First-principles data

Formula; Space group; Case; Theory; Remark; Result
SiO₂; -; recoiling O atom, α-quartz structure, bonded to 2 Si, 180-atom cell at 0 K, kicked along [-0.02 0.02 0.01 -1], 43° from pointing at a bonded neighbour, on a line that passes 1.1 Å from the Si atom 1.2 Å ahead, one trajectory after a recoil of 22.6 eV; r2SCAN molecular dynamics; -; "time of the highest potential energy 61.2 fs; distance of the struck atom from its site (at the highest potential energy) 3.78 Å; closest O-O approach in the cell 1.75 Å; closest O-Si approach in the cell 1.29 Å; closest Si-Si approach in the cell 2.45 Å"
bare Ru(0001) surface; -; "surface Ru atom (bonded to 9 Ru, and to N of the adsorbate; 0.1 Å above the adsorbate-free surface's top heavy atom; one of 4 alike) beside reacted Ta(NMe2)5 (split into C8H24N4Ta (on Ru) and C2H6N (on Ru)), coverage 0.99 per nm²"; RPBE ΔSCF on r2SCAN+rVV10 geometries; "its lab check passed, but had no case like this; other products may be lower"; "core-level Ru 3d5/2 binding energy (from the Fermi level, calibrated to one measured line) 279.82 eV; core-level Ru 3d5/2 binding-energy shift (relative to the substrate's own line) -0.18 eV"
monoclinic Ga₂O₃; -; (V_Ga–Hᵢ) defect complex, in its lowest form at each charge; DD-r2SCAN; not checked against measurements; "lowest principal value of the elastic dipole (positive if it expands the crystal) (charge -2, Fermi level at the valence band top) -14.5 eV; middle principal value of the elastic dipole (positive if it expands the crystal) (charge -2, Fermi level at the valence band top) 3.9 eV; highest principal value of the elastic dipole (positive if it expands the crystal) (charge -2, Fermi level at the valence band top) 7.1 eV"
low-density a-InGaZnO₄ model with ρ = 5.24 g·cm⁻³; -; "In atom (neighbours O at 2.07, 2.08, 2.13, 2.17 and 2.23 Å; nearest metal In at 3.24 Å; 4.49 Å from the defect) at an O vacancy (charge +1; the missing O was bonded to 2 In and 1 Ga; nearest metals Ga at 1.8 Å, In at 2.3 Å, In at 2.4 Å, Ga at 3.2 Å and In at 3.4 Å)"; r2SCAN meta-GGA; "a learned potential made the glass; this form is never the stable one in HSE06"; "net s spin on the atom (in its PAW sphere) 0.003 electrons; net p spin on the atom (in its PAW sphere) 0.001 electrons; net d spin on the atom (in its PAW sphere) 0.000 electrons"
freestanding polar orthorhombic (Pmn2_1) HfO₂ (011) slab with 5 cation layers; -; indexed on a 3.4 × 5.1 × 3.8 Å cell, 1×2 cell, with 1 × (O²⁻ added on the positive face and O²⁻ taken off on the negative face) per 87 Å² cell; r2SCAN+rVV10; "not checked against measurements; it may have no barrier to the lower form; only metastable"; "effective coordination number in cation layer 1 (counted from the polarization's positive face) 6.0; effective coordination number in cation layer 2 (counted from the polarization's positive face) 6.5; effective coordination number in cation layer 3 (counted from the polarization's positive face) 6.7; effective coordination number in cation layer 4 (counted from the polarization's positive face) 6.8; effective coordination number in cation layer 5 (counted from the polarization's positive face) 5.7"
bare Mo(110) surface; -; "surface Mo atom (bonded to 10 Mo, and to Si of the adsorbate; 0.1 Å above the adsorbate-free surface's top heavy atom) beside the adsorbed product of the step SiH2Cl2 → SiH2Cl* + Cl*, coverage 0.89 per nm²"; r2SCAN+rVV10; the product may have lower forms; "shortest bond length Mo-Mo 2.69 Å; longest bond length Mo-Mo 3.17 Å; bond length Mo-Si (to the adsorbate) 2.56 Å"
amorphous indium zinc oxide with an atomic In:Zn ratio of 1:3; -; Zn atom (bonded to 4 O at 1.89 to 2.05 Å), defect-free, quenched sample 4; r2SCAN with semicore states; "such values missed their lab check; a learned potential made the glass"; quadrupole coupling C_Q of ⁶⁷Zn 23.2 MHz
aqueous [Co(NH₃)₃(H₂O)₃]²⁺ ion; -; octahedral, quartet; ωB97M-V/SMD//B3LYP-D4 with no outer waters; -; "HOMO energy -9.935 eV; LUMO energy (may be a diffuse state) 0.504 eV; continuum solvation energy -837.7 kJ/mol; dipole moment (about the center of mass) 3.52 D"
La₄B₂CI₅; #12; r2SCAN structure, axes b < c < a; PBEsol + Boltzmann transport with a constant mean free path; "the same calculation in r2SCAN missed its lab check; without dispersion, so weakly bound layers or chains may lie too far apart; so anisotropic that a polycrystal's value can lie far from the mean; numerically unsure, as it hardly conducts in one direction"; apparent carrier density from the size of the mean Hall coefficient at 295 K 0.131 ×10²² cm⁻³
metathesis reaction IrF₆ + SiCl₄ → IrClF₅ + SiCl₃F in the gas phase; -; -; PBE0-D3(BJ)//ωB97X-D3(BJ); "not checked against measurements; strong spin-orbit coupling is left out"; reaction enthalpy at 298 K -84.2 kJ/mol
wurtzite AlN; #186; Hᵢ, charge -1, no free-carrier scattering, 1e20 defects/cm³, averaged over directions; HSE06 (partly with r2SCAN force constants) + T-matrix and Boltzmann transport; "the same calculation in r2SCAN missed its lab check on dopants that give free carriers; the defect's scattering is probably a little low"; "lattice thermal conductivity at 200 K 465 W/(m K); lattice thermal conductivity at 400 K 183 W/(m K); lattice thermal conductivity at 600 K 115 W/(m K)"
amorphous Al₂O₃ with 7.2 OH/nm²; -; "reaction Hthd → thd* + H* (by O-H scission; Hthd = 2,2,6,6-tetramethyl-3,5-heptanedione (enol)), 2.22 nm² cell"; HSE06-D3(BJ)//r2SCAN+rVV10; "r2SCAN+rVV10 missed its lab check on barriers; one patch of a glass that a learned potential made; the slab has a lower form"; "activation barrier (from the adsorbed state) 0.81 eV; transition-state energy (relative to the separated reactants) -0.66 eV"